r²SCAN+SOC run on orthorhombic Ta1 Ti1 W6 [No. 65] finished: average DOS within approximately ±0.2 eV of the Fermi level = 0.572 states/eV per atom
DFT (LDA) run on rhombohedral Ba1 O3 P1 [No. 160] (remark: doubtful) finished: hole effective mass (harmonic mean over directions) = 5.492 m0
DFT (PBEsol) run on rhombohedral In2 N4 Sc1 Y1 [No. 160] finished: static dielectric constant ε_0 = 43.9
DFT (PBEsol) run on cubic C1 Li1 Lu1 [No. 216] finished: bulk modulus K = 102 GPa